amorphous In-Ga-Zn oxide (In:Ga:Zn = 1:2:1), O atom (bonded to 2 In and 2 Ga at 2.00 to 2.25 Å), defect-free, quenched sample 2 by LAK on r2SCAN geometries (remark: such values missed their lab check; a learned potential made the glass) => ¹⁷O QCC (C_Q) 3.09 MHz